Simulation summary

single Zr adatom at a type-A step edge (square microfacet) of Ru(0001) by transition-state theory on RPBE with PBEsol's prefactor (remark: the same calculation in r2SCAN+rVV10 missed its lab check on barriers) → rate per path of descending the step by a hop (25 °C) 51 s⁻¹, rate per path of descending the step by a hop (100 °C) 6900 s⁻¹, rate per path of descending the step by a hop (250 °C) 1.8e+06 s⁻¹, rate per path of descending the step by a hop (400 °C) 4.1e+07 s⁻¹
GaAs in F-43m, B on Ga's site at the Ga core of the 90° Shockley partial, Burgers vector 1/6⟨112⟩, line along ⟨110⟩, glide plane (111), core structure: glide set, with the double-period reconstruction, one defect per 16.0 Å of line by r2SCAN meta-GGA (remark: this method missed its lab check in Si) → binding energy to the dislocation (positive if they attract, charge 0) 0.46 eV
sinoite (Si2N2O), Al–F complex (Al_Si–F_O), charge 0, atom: Al with 3 N at 1.79 to 1.80 Å and 1 F at 1.83 Å, part of the defect by r2SCAN ΔSCF (remark: such values missed their lab check, which had only other elements) → core-level Al 2p binding-energy shift (relative to Al on Si's site at charge -1) 1.60 eV, initial-state part of the Al 2p shift (relative to Al on Si's site at charge -1) 1.59 eV, final-state (screening) part of the Al 2p shift (relative to Al on Si's site at charge -1) 0.01 eV
elementary step hfac* + CH3OH* → H(hfac)* + CH3O* over Ir(211), Hhfac: hexafluoroacetylacetone (enol), hfac: hexafluoroacetylacetonate by harmonic transition-state theory on rev-vdW-DF2 (remark: this method missed its lab check on barriers) → log10 of the forward rate constant in s⁻¹ (200 °C, per site at unit coverages) 10.9, log10 of the forward rate constant in s⁻¹ (300 °C, per site at unit coverages) 11.0, log10 of the forward rate constant in s⁻¹ (400 °C, per site at unit coverages) 11.1, log10 of the backward rate constant in s⁻¹ (300 °C, per site at unit coverages) 8.9
a-In–Ga–Zn–O with cation ratio In:Ga:Zn = 4:1:1, O atom (of a hydroxyl; neighbours In at 2.20 Å (which has 6 O), In at 2.32 Å (6 O); H at 0.980 Å; 0.98 Å from the defect) at interstitial H (charge -1; as a hydroxyl; nearest metals In at 2.5 Å, In at 2.7 Å, In at 2.8 Å, In at 3.2 Å and In at 3.3 Å) by HSE06 ΔSCF on r2SCAN geometries (remark: a learned potential made the glass; metals trap two of the electrons, and in HSE06 such forms are almost never as stable as charge +1; includes a lasting rearrangement of the glass; without the cell's charged background, about 0.2 eV higher per unit of positive charge) → core-level O 1s binding-energy shift (relative to its element's mean in the defect-free film) 0.46 eV
bare GaN(10-10), band of the rock of CH3 bonded to Si (mixed with the antisymmetric Si-C stretch of CH3 bonded to Si; the 2nd highest in wavenumber of 3 such; one mode per cell) at the reacting site after the step SiMe3(NMe2) → SiMe3* + NMe2*, supercell cross-section 1.0 nm² by rev-vdW-DF2 (remark: not checked against measurements; the product may have lower forms) → infrared intensity (per cell, field normal to the surface) 0.0 km/mol
aqueous conversion of [Bi(C2H3O2)(OH)(H2O)4]⁺ (pentagonal pyramidal, singlet, ligand bound by 1 carboxyl O) to [Bi(C2H3O2)(OH)(H2O)2]⁺ (square pyramidal, singlet, ligand bound by 2 carboxyl O), balanced by liquid water; ligand, in any protonation state: acetate by LC-ωPBE-D3(BJ)/SMD//B3LYP-D4 with no outer waters (remark: not checked against measurements) → standard Gibbs energy change at 25 °C -15.1 kJ/mol
Mo3Si in Pm-3n, La substituting for Mo, Δμi ≤ 0 and vacancy E_f ≥ 0 as the only bounds on the rich limits, no limits from other compounds by PBEsol on r2SCAN geometries (remark: not checked against measurements) → solution energy (Mo-rich, La from bulk La) 3.60 eV, solution energy (Si-rich, La from bulk La) 3.11 eV
substitutional Nb on the Ti site 4.5 Å below the Si-terminated C49-TiSi2(021) surface, a < c < b axis convention by RPBE on rescaled rev-vdW-DF2 geometries (remark: the same calculation in rev-vdW-DF2 missed its lab check on pure metals; the real surface would probably be partly covered by its own adatoms) → substitution energy (Nb taken from solid Nb, Ti returned to solid Ti) 0.23 eV
gaseous AuCl(NH3), name: amminechlorogold by G0W0@ωB97X-D3(BJ)//ωB97X-D3(BJ) (remark: not checked against measurements) → binding energy of occupied level 1 (counted from the highest, with levels of like energy grouped) 9.2 eV, binding energy of occupied level 2 (counted from the highest, with levels of like energy grouped) 9.7 eV, binding energy of occupied level 3 (counted from the highest, with levels of like energy grouped) 10.8 eV, binding energy of occupied level 4 (counted from the highest, with levels of like energy grouped) 11.7 eV, binding energy of occupied level 5 (counted from the highest, with levels of like energy grouped) 11.8 eV, binding energy of occupied level 6 (counted from the highest, with levels of like energy grouped) 15.7 eV
amorphous Al2O3 bearing 7.2 fluorine atoms per square nanometer, C atom (bonded to H and 2 C; one of 3 alike) of intact adsorbed pyridine, surface coverage 0.90 nm⁻² by HSE06 ΔSCF on r2SCAN+rVV10 geometries (remark: not checked against measurements; one small patch, and a learned potential made the glass; the surface is metastable, as it has a lower form) → core-level C 1s binding-energy shift (relative to C bonded to H and 2 C in gaseous pyridine, a mean over 3 such atoms) 1.26 eV
Si on N's site with added H near the interface of Si3N4 on the polar faces of GaN, interface 1 (Si3N4 on Ga-polar GaN(0001)), 3.9 Å into the GaN by r2SCAN meta-GGA (remark: one site in one model; includes a wider rearrangement of the stack; its depth differs with its charge; the same calculation in HSE06 missed its lab check) → transition level above valence band of GaN (+4/+3) 0.80 eV, transition level above valence band of GaN (+3/+2) 1.12 eV, transition level above valence band of GaN (+2/+1) 1.68 eV, transition level above valence band of GaN (+1/0) 1.94 eV